Simulation summary

1. O-covered Al(111) at a coverage of 10.9 O atoms/nm², starting from the clean surface, reaction O(g) → O(surface), surface unit cell of 0.83 nm²: RPBE//r²SCAN+rVV10 (remark: r2SCAN+rVV10 missed its lab check) mean reaction energy (from zero up to this coverage) -7.08 eV
2. HF-covered hydroxylated monoclinic HfO2(-111) (terminal OH 2.3 nm⁻², bridging OH 2.3 nm⁻², HF 0.8 nm⁻²), reaction HF(g) → HF(surface, split or whole), surface unit cell of 1.31 nm²: RPBE//r²SCAN+rVV10 (remark: not checked against measurements) mean reaction energy (from zero up to this coverage) -1.50 eV
3. rearranged form of bare β-Ga2O3(010), after replacing 10.2 O per nm² by S, reaction O(surface) + 1/2 S2(g) → S(surface) + 1/2 O2(g), surface unit cell of 1.37 nm²: RPBE//r²SCAN+rVV10 (remark: not checked against measurements; a rebuilt layer, which a real surface needn't reach) mean reaction energy (from zero up to this coverage) 1.11 eV
4. rearranged form of fluorinated rutile TiO2(110), with terminal F and bridging F, after replacing 1.7 O per nm² by 2 F each, reaction O(surface) + 2 HF(g) → 2 F(surface) + H2O(g), surface unit cell of 1.15 nm²: HSE06//r²SCAN+rVV10 (remark: not checked against measurements; a rebuilt layer, which a real surface needn't reach; sensitive to the slab's thickness) mean reaction energy (from zero up to this coverage) -0.93 eV, mean reaction energy (from 0.9 per nm² up to this coverage) -0.97 eV
5. initially bare NiAl(110), after adsorbing 4.3 I per nm², reaction I(g) → I(surface), 0.92 nm² cell: r²SCAN+rVV10 (remark: this method missed its lab check) mean reaction energy (from zero up to this coverage) -2.90 eV
6. NiO(100), bare before modification, with each of 5.8 O per nm² replaced by 2 Cl, reaction O(surface) + Cl2(g) → 2 Cl(surface) + 1/2 O2(g), surface unit cell of 1.38 nm²: r²SCAN+rVV10 (remark: not checked against measurements; a rebuilt layer, which a real surface needn't reach) mean reaction energy (from zero up to this coverage) -0.95 eV
7. AlN(10-10), with one F on each top Al and one H on each top N, after replacing 2.2 N per nm² by 3 F each, reaction N(surface) + 3/2 F2(g) → 3 F(surface) + 1/2 N2(g), surface unit cell of 0.93 nm²: RPBE//r²SCAN+rVV10 (remark: not checked against measurements; a rebuilt layer, which a real surface needn't reach) mean reaction energy (from zero up to this coverage) -8.99 eV
8. hydroxylated m-ZrO2(-111) [4.5 bridging OH nm⁻², 3.0 OH nm⁻² → Br], reaction OH(surface) + HBr(g) → Br(surface) + H2O(g), surface unit cell of 1.33 nm²: RPBE//r²SCAN+rVV10 (remark: not checked against measurements) mean reaction energy (from zero up to this coverage) -0.40 eV, mean reaction energy (from 1.5 per nm² up to this coverage) -0.22 eV
9. initially bare Si0.5Ge0.5(100), with buckled dimers (p(2×2)), after adsorbing 4.9 Br per nm², reaction 1/2 Br2(g) → Br(surface), surface unit cell of 1.23 nm²: rev-vdW-DF2//r²SCAN+rVV10 (remark: r2SCAN+rVV10 missed its lab check on metals; one random arrangement of the alloy) mean reaction energy (from zero up to this coverage) -1.97 eV, mean reaction energy (from 3.3 per nm² up to this coverage) -1.82 eV
10. hydroxylated wurtzite ZnO(0001), with 5.6 bridging OH per nm², after replacing 5.5 OH per nm² by Cl, reaction OH(surface) + HCl(g) → Cl(surface) + H2O(g), 1.08 nm² cell: rev-vdW-DF2//r²SCAN+rVV10 (remark: not checked against measurements; the polar slab has an unscreened field) mean reaction energy (from zero up to this coverage) -0.89 eV, mean reaction energy (from 3.7 per nm² up to this coverage) -0.67 eV
11. HCl-dosed SiO2 (101) surface (α-cristobalite, initially 4.9 ≡Si-OH per nm², all single silanols) after adsorption of 0.6 HCl per nm², reaction HCl(g) → HCl(surface, split or whole), surface unit cell of 1.63 nm²: rev-vdW-DF2//r²SCAN+rVV10 (remark: not checked against measurements) mean reaction energy (from zero up to this coverage) -0.45 eV
12. initially bare Ge(100), with buckled dimers (p(2×2)), after adsorbing 6.3 Cl per nm², reaction Cl(g) → Cl(surface), 1.28 nm² cell: rev-vdW-DF2//r²SCAN+rVV10 (remark: r2SCAN+rVV10 missed its lab check on metals) mean reaction energy (from zero up to this coverage) -3.37 eV
13. S-covered Cu(111) at a coverage of 1.5 S atoms/nm², starting from the clean surface, reaction S(g) → S(surface), surface unit cell of 0.66 nm²: r²SCAN+rVV10 (remark: this method missed its lab check) mean reaction energy (from zero up to this coverage) -4.72 eV
14. F-covered Mo(110) at a coverage of 3.6 F atoms/nm², starting from the clean surface, reaction 1/2 F2(g) → F(surface), surface unit cell of 0.84 nm²: rev-vdW-DF2//r²SCAN+rVV10 (remark: r2SCAN+rVV10 missed its lab check) mean reaction energy (from zero up to this coverage) -4.08 eV, mean reaction energy (from 1.2 per nm² up to this coverage) -4.12 eV
15. S-covered Ru(0001) at a coverage of 1.3 S atoms/nm², starting from the clean surface, reaction S(g) → S(surface), surface unit cell of 0.76 nm²: rev-vdW-DF2//r²SCAN+rVV10 (remark: r2SCAN+rVV10 missed its lab check) mean reaction energy (from zero up to this coverage) -5.95 eV
16. β-Si3N4(0001) terminated with 6.0 NH2 and 6.0 NH per nm², at an adsorbed HCl coverage of 0.7 per nm², reaction HCl(g) → HCl(surface, split or whole), surface unit cell of 1.50 nm²: RPBE//r²SCAN+rVV10 (remark: not checked against measurements) mean reaction energy (from zero up to this coverage) -0.48 eV
17. diamond(100)(2×1) + 2.0 F/nm², adsorbed on the bare symmetric-dimer surface, reaction 1/2 F2(g) → F(surface), surface unit cell of 1.01 nm²: rev-vdW-DF2//r²SCAN+rVV10 (remark: r2SCAN+rVV10 missed its lab check on metals; r2SCAN+rVV10's magnetism here may be an artefact) mean reaction energy (from zero up to this coverage) -3.77 eV
18. S-covered Ni(111) at a coverage of 14.4 S atoms/nm², starting from the clean surface, reaction 1/2 S2(g) → S(surface), surface unit cell of 0.62 nm²: rev-vdW-DF2//r²SCAN+rVV10 (remark: r2SCAN+rVV10 missed its lab check; a rebuilt layer, which a real surface needn't reach; its electronic state is in doubt) mean reaction energy (from zero up to this coverage) -2.01 eV, mean reaction energy (from 9.6 per nm² up to this coverage) -1.52 eV
19. Cl-covered Ag(111) at a coverage of 13.9 Cl atoms/nm², starting from the clean surface, reaction Cl(g) → Cl(surface), surface unit cell of 0.86 nm²: rev-vdW-DF2//r²SCAN+rVV10 (remark: r2SCAN+rVV10 missed its lab check; a rebuilt layer, which a real surface needn't reach) mean reaction energy (from zero up to this coverage) -2.65 eV
20. hydroxylated (111) face of MgO carrying 13.1 bridge-bonded OH groups per square nanometer, onto which 2.2 HF per square nanometer have been adsorbed, reaction HF(g) → HF(surface, split or whole), surface unit cell of 0.92 nm²: HSE06//r²SCAN+rVV10 (remark: not checked against measurements; a rebuilt layer, which a real surface needn't reach) mean reaction energy (from zero up to this coverage) -1.39 eV, mean reaction energy (from 1.1 per nm² up to this coverage) -1.37 eV
21. α-Al2O3(0001) (initially bare) after replacement of 0.7 O/nm² with 2 Br per O, reaction O(surface) + 2 HBr(g) → 2 Br(surface) + H2O(g), surface unit cell of 1.37 nm²: r²SCAN+rVV10 (remark: not checked against measurements) mean reaction energy (from zero up to this coverage) -1.66 eV
22. amorphous InGaZnO4 with OH (rearranged, 6.9 HF adsorbed per nm²), reaction HF(g) → HF(surface, split or whole), surface unit cell of 1.16 nm²: RPBE//r²SCAN+rVV10 (remark: not checked against measurements; a rebuilt layer, which a real surface needn't reach; one patch of a glass that a learned potential made) mean reaction energy (from zero up to this coverage) -0.72 eV, mean reaction energy (from 5.2 per nm² up to this coverage) -0.66 eV
23. Si(100)(2×1)-H (one H atop each dimer atom) with 6.8 I per nm² substituted for H, reaction H(surface) + 1/2 I2(g) → I(surface) + 1/2 H2(g), surface unit cell of 1.18 nm²: RPBE//r²SCAN+rVV10 (remark: r2SCAN+rVV10 missed its lab check on metals) mean reaction energy (from zero up to this coverage) -0.41 eV
24. (111)-oriented bixbyite In2O3 with 6.8 oxygen atoms per nm² of its clean surface exchanged for bromine at 2 Br per O, reaction O(surface) + 2 HBr(g) → 2 Br(surface) + H2O(g), surface unit cell of 1.78 nm²: RPBE//r²SCAN+rVV10 (remark: not checked against measurements; a rebuilt layer, which a real surface needn't reach) mean reaction energy (from zero up to this coverage) -1.28 eV, mean reaction energy (from 5.1 per nm² up to this coverage) -0.73 eV
25. OH/H2O-terminated GaN(0001) (3:1, one ligand on every top Ga) after OH-to-Cl exchange at 2.9 sites/nm², reaction OH(surface) + 1/2 Cl2(g) → Cl(surface) + 1/2 O2(g) + 1/2 H2(g), surface unit cell of 1.05 nm²: RPBE//r²SCAN+rVV10 (remark: not checked against measurements; the polar slab has an unscreened field; the starting surface has a lower form) mean reaction energy (from zero up to this coverage) 1.06 eV